First-principles data

Calculations on monoclinic LiAs2F7 (Cm) with HSE yield a computed least direct gap of 6.87 eV. With HSE, we obtain for cubic TaCsO3 (Pm-3m) a computed least direct gap of 3.11 eV.